gaseous TiCl3(Me-amd) (Me-amd: N,N'-dimethylacetamidinato) was studied in PBE0-D3(BJ), where its dipole moment μ equals 6.85 D, its energy of the highest-lying occupied molecular orbital equals -7.05 eV, its calculated energy difference between the LUMO and the HOMO equals 4.29 eV, its ZPVE equals 356.2 kJ mol⁻¹, its standard molar entropy S°_m(298 K) equals 521 J/(mol K) and its harmonic frequency of the strongest IR band equals 1614 cm⁻¹.

gaseous Ti(C8H16O2S)2 (C8H16O2S has SMILES CC(C)([O-])CSCC(C)(C)[O-]) (from the crystal with space group C2/c, 2 formula units per primitive cell) was studied in rev-vdW-DF2, where its permanent dipole moment equals 0.08 D and its mean bond length ⟨d(Ti–O)⟩ equals 1.825 Å.

gaseous [Cd(NEt2)2]2 was studied in PBE0-D3(BJ), where its dipole moment μ equals 0.61 D, its energy of the highest-lying occupied molecular orbital equals -5.06 eV, its calculated energy difference between the LUMO and the HOMO equals 4.65 eV, its ZPVE equals 1451.3 kJ mol⁻¹, its standard molar entropy S°_m(298 K) equals 846 J/(mol K) and its harmonic frequency of the strongest IR band equals 2901 cm⁻¹.

an isolated pair of neutral Kr and Ag atoms (lowest electronic state found, positive if the Ag end is positive) was studied in scalar-relativistic r2SCAN, where its dipole moment at a separation of 2.2 Å equals -2.82 D, its dipole moment at a separation of 2.4 Å equals -2.49 D, its dipole moment at a separation of 2.6 Å equals -2.08 D, its dipole moment at a separation of 2.8 Å equals -1.66 D and its dipole moment at a separation of 3 Å equals -1.27 D.

Within ωB97M-V without VV10//ωB97X-D3(BJ), gaseous Zr(MeCp)(OMe) (name: methoxo(methylcyclopentadienyl)zirconium) is found to have a permanent dipole moment of 0.45 D.

an isolated pair of neutral Sc and Fe atoms (lowest electronic state found, positive if the Fe end is positive) was studied in scalar-relativistic r2SCAN, where its dipole moment at a separation of 1.8 Å equals -2.27 D.

Within ωB97M-V without VV10//ωB97X-D3(BJ), gaseous CH3CF3 (name: 1,1,1-trifluoroethane) is found to have a permanent dipole moment of 2.34 D and an α_iso (static, electronic) of 4.48 Å3.

gaseous GeH2Br2 was studied in PBE0-D3(BJ), where its dipole moment μ equals 1.72 D, its energy of the highest-lying occupied molecular orbital equals -8.46 eV, its calculated energy difference between the LUMO and the HOMO equals 6.95 eV, its ZPVE equals 46.6 kJ mol⁻¹, its standard molar entropy S°_m(298 K) equals 323 J/(mol K) and its harmonic frequency of the strongest IR band equals 752 cm⁻¹.

gaseous TaCl4(OEt) was studied in PBE0-D3(BJ), where its dipole moment μ equals 3.72 D, its energy of the highest-lying occupied molecular orbital equals -8.64 eV, its calculated energy difference between the LUMO and the HOMO equals 5.45 eV, its ZPVE equals 198.9 kJ mol⁻¹, its standard molar entropy S°_m(298 K) equals 476 J/(mol K) and its harmonic frequency of the strongest IR band equals 1138 cm⁻¹.

gaseous Al(tBu)2 (name: bis(tert-butyl)aluminium) was studied in ωB97M-V without VV10//ωB97X-D3(BJ), where its permanent dipole moment equals 0.30 D.

Within ωB97X-D3(BJ), gaseous IrH(C2H4)(NH2)Cp is found to have a total dipole moment of 3.45 D.

Within ωB97M-V without VV10//ωB97X-D3(BJ), gaseous SiCl2(PH3) (name: dichloro(phosphine)silicon) is found to have a permanent dipole moment of 4.49 D.